First-principles data

When the reaction SiHCl3(g) → SiHCl2* + Cl* (dissociative adsorption) at two neighbouring rebonded atoms at a step's foot (bare Ge and bare Ge) on otherwise H-passivated Si(001)-2×1 surface with rebonded SB steps (lateral cell area of 4.73 nm²) is calculated with rev-vdW-DF2//r2SCAN+rVV10 (remark: not checked against measurements), the adsorption energy of the reactant before it reacts (negative values mean binding) is -0.41 eV and the reaction energy from separated reactants to product is -1.76 eV. When the etch step (*N)2(*NH)SiF + HCl(g) → (*N)2SiClF···*NH2 (HCl adding across the Si-N back bond (to *NH)) on β-Si₃N₄(0001) with a mixed termination of 6.0 OH nm⁻² and 6.0 NH nm⁻² (1.50 nm² slab model) is calculated with RPBE//r2SCAN+rVV10 (remark: not checked against measurements; the surface is metastable, as it has a lower form), the ΔE_ads prior to reaction (< 0 when bound) is 0.09 eV and the product energy relative to the separated reactants is 1.45 eV. We ran rev-vdW-DF2//r2SCAN+rVV10 on the ligand transfer F* + SiCl4 → Cl* + SiFCl3, which hands Cl to a top Zr atom (originally bonded to 6 F) on β-ZrF4(100) (1.54 nm² cell) (remark: not checked against measurements) and found that its ΔE_ads before reaction (negative if bound) is -0.35 eV, its reaction energy before product desorption, relative to the separated reactants is -0.40 eV and its reaction energy with the surface in its lowest-energy configuration found, separated reactants to separated products is -0.21 eV. We ran r2SCAN+rVV10 on the reaction AlCl3(g) → AlCl2* + Cl* (dissociative adsorption; AlCl2 goes to the C atom and Cl to the Si atom) at an atom of a step's edge and the lower terrace's nearest (bare C and bare Si) on otherwise H-passivated 4H-SiC(0001) surface with bilayer-high steps (lateral cell area of 2.62 nm²) (remark: not checked against measurements) and found that its adsorption energy of the reactant before it reacts (negative values mean binding) is -3.65 eV. We ran r2SCAN+rVV10 on the reaction In(CH3)3(g) → In(CH3)2* + CH3* (dissociative adsorption; In(CH3)2 goes to the N atom and CH3 to the Al atom) at two bonded surface atoms (bare Al and bare N) on AlN(112̄0) clean surface (lateral cell area of 1.07 nm²) (remark: not checked against measurements) and found that its adsorption energy of the reactant before it reacts (negative values mean binding) is -2.32 eV. When the reaction O-SiMe3* + O3 → O-SiMe2(OOOMe)* (oxidant's insertion; following O-H* + SiMe3(NMe2) → O-SiMe3* + HNMe2; the grafted Si is bonded to one O of the surface) on α-cristobalite SiO2(101) with 4.9 single silanols per nm² (1.63 nm² cell) is calculated with HSE06-D3(BJ)//r2SCAN+rVV10 (remark: not checked against measurements), the adsorption energy of the reactant before it reacts (negative values mean binding) is -0.25 eV, the reaction energy from separated reactants to product is -3.08 eV and the energy of the product at the best site found, relative to the separated reactants is -3.17 eV. When the ligand transfer F* + AlCl(CH3)2 → Cl* + AlF(CH3)2, which hands Cl to a top Ga atom (originally bonded to 6 F) on sixfold-coordinated site on GaF₃(011̄2) (A = 2.01 nm² per surface cell) is calculated with rev-vdW-DF2//r2SCAN+rVV10 (remark: not checked against measurements), the ΔE_ads before reaction (negative if bound) is -2.20 eV, the reaction energy from the separated reactants to the separated products is -0.48 eV, the reaction energy before product desorption, relative to the separated reactants is -2.70 eV and the E_des(product) is 2.22 eV. When the reaction GeH4(g) → GeH3* + H* (dissociative adsorption) at the two atoms of the upper terrace's last dimer (bare Si and bare Si) on otherwise H-passivated Si(001)-2×1 surface with rebonded SB steps (lateral cell area of 4.73 nm²) is calculated with HSE06-D3(BJ)//r2SCAN+rVV10 with a CCSD(T) cluster correction (remark: not checked against measurements), the adsorption energy of the reactant before it reacts (negative values mean binding) is -0.08 eV and the reaction energy from separated reactants to product is -2.34 eV.